DFT results

Formula  Space group  Case  Method  Remark  Result
NaLi2LaP2  P-3m1  -  DFT-PBEsol  -  reciprocal of the direction-averaged inverse hole effective mass 0.488 m_e
Ag2UF6  P-62m  -  PBEsol+U  doubtful  reciprocal of the direction-averaged inverse hole effective mass 8.633 m_e
rhombohedral Al₇P₂AsSb₄  #160  -  DFT-r2SCAN  -  reciprocal of the direction-averaged inverse hole effective mass 0.295 m_e
orthorhombic LuSiNO₂  #74  using the LuTiNO₂ cell parameters  DFT-PBEsol  -  reciprocal of the direction-averaged inverse hole effective mass 0.593 m_e; median optical transition energy 7.247 eV
CaK2I4  C2/m  -  DFT-PBEsol  -  reciprocal of the direction-averaged inverse hole effective mass 0.906 m_e; Voigt–Reuss–Hill shear modulus 6.84 GPa; isotropic Young's modulus in the Voigt–Reuss–Hill (VRH) scheme 17.28 GPa; Poisson's ratio (Hill) 0.263; v_L (polycrystal) 2.414 km/s
MgCdPb2O4  Pmm2  -  TASK  -  reciprocal of the direction-averaged inverse hole effective mass 0.914 m_e; median optical transition energy 6.928 eV
monoclinic BiSeI  #11  +1% (100) biaxial strain, out-of-plane dimension fixed  mBEEF  -  reciprocal of the direction-averaged inverse hole effective mass 2.058 m_e
trigonal HfSn₃S₈  #156  -  DFT-r2SCAN  -  reciprocal of the direction-averaged inverse hole effective mass 1.278 m_e
CsZnCoH6  P312  at 3 GPa  GLLB-SC  -  reciprocal of the direction-averaged inverse hole effective mass 1.363 m_e
hexagonal CaCdOS  #186  -  DFT-r2SCAN  -  reciprocal of the direction-averaged inverse hole effective mass 0.569 m_e
tetragonal BaSr₂AlO₄F  #140  -  DFT-PBEsol  -  reciprocal of the direction-averaged inverse hole effective mass 1.857 m_e
orthorhombic CdZn₄S₂Se₃  #44  -  DFT-r2SCAN  -  reciprocal of the direction-averaged inverse hole effective mass 0.356 m_e
AlIn3Ge4O14  R-3m  -  LAK  -  reciprocal of the direction-averaged inverse hole effective mass 2.133 m_e
monoclinic ordered Mg₀.₂₅Zn₀.₇₅Se  #9  -  r²SCAN+D3(BJ)-ATM  -  reciprocal of the direction-averaged inverse hole effective mass 0.371 m_e; energy measured from that of the Cm ordering with an unlike-pair fraction of 42% -1.233 meV atom⁻¹
rhombohedral MgSc₂SiSe₆  #148  -  DFT-r2SCAN  -  reciprocal of the direction-averaged inverse hole effective mass 0.256 m_e
monoclinic MgPb₃S₄  #12  -  rSCAN  -  reciprocal of the direction-averaged inverse hole effective mass 0.245 m_e